Relaxed structures from a DFT study of the aqueous cleavage of the Si-H bond of SiH3-H by NH2O⁻; 3 further explicit waters

They can include metastable forms and fragments. Learned potentials proposed many of the starting structures.

The reactants' complex (12 H, 1 N, 4 O and 1 Si atoms, charge -1, singlet), relaxed in B3LYP-D4 in a continuum of water:
18
pbc="F F F"
Si -1.543 -0.144 -1.625
H -0.818 1.136 -1.456
O 0.483 -0.491 0.929
N 1.649 -0.201 0.159
O 1.7 2.526 0.329
O -0.081 -2.982 0.779
O -0.634 1.648 1.778
H -2.41 -0.038 -2.829
H -2.405 -0.416 -0.452
H -0.585 -1.254 -1.841
H 2.431 -0.725 0.567
H 1.517 -0.611 -0.774
H 1.799 1.532 0.19
H 0.878 2.558 0.855
H 0.129 -1.975 0.82
H -0.461 -3.124 -0.099
H -0.206 0.782 1.41
H -1.441 1.776 1.259

The products' complex (12 H, 1 N, 4 O and 1 Si atoms, charge -1, singlet), relaxed in B3LYP-D4 in a continuum of water:
18
pbc="F F F"
Si 0.636 -1.921 0.795
H 0.157 0.894 -3.145
O 0.268 -0.144 0.343
N -1.09 0.148 0.059
O 1.371 2.297 0.622
O -1.284 2.848 -0.4
O 1.195 -3.552 1.253
H -0.388 -1.821 1.894
H 2.039 -1.422 0.932
H 0.047 -2.349 -0.522
H -1.265 1.848 -0.274
H -1.65 -0.175 0.86
H 0.469 0.903 -2.451
H -1.375 -0.45 -0.729
H -1.272 2.978 -1.36
H 0.589 2.773 0.281
H 0.482 -4.208 1.276
H 1.069 1.352 0.565

An intermediate (12 H, 1 N, 4 O and 1 Si atoms, charge -1, singlet), relaxed in B3LYP-D4 in a continuum of water:
18
pbc="F F F"
Si 1.172 0.464 2.053
H 2.101 1.317 1.238
O 0.204 0.092 0.412
N -0.331 1.224 -0.261
O 1.526 -1.285 -1.471
O -1.8 -1.689 -0.013
O -1.895 0.177 -2.264
H 1.314 -1.029 2.081
H -0.072 1.148 2.545
H 1.955 0.681 3.383
H 0.456 1.841 -0.499
H -0.89 1.749 0.426
H 0.915 -1.988 -1.736
H 1.037 -0.787 -0.758
H -2.053 -1.28 -0.863
H -1.048 -1.107 0.27
H -1.295 0.621 -1.589
H -1.297 -0.147 -2.954
